Calculated properties

With PBEsol, we obtain for scandium(III) selenide (R-3) (remark: doubtful) a static dielectric constant of 23.9.
With PBEsol+DMFT, we obtain for NbAgCu4 (F-43m) a largest lasting moment of a d shell in the paramagnet of 0.217 μB, a largest instantaneous moment of a d shell of 1.843 μB and a mass enhancement of the quasiparticles of 1.117.
With r2SCAN, we obtain for CsIrTe2 (R-3m) (+0.75% uniaxial strain along [0001]) a lowest optical phonon at the zone centre (negative if imaginary) of 48.62 cm⁻¹, a mean electronic relative permittivity of 10.81 and a long-wavelength refractive index (mean over directions) of 3.288.
With LAK, we obtain for CsAcTeSe (R3m) a formation energy of -1.87 eV per atom.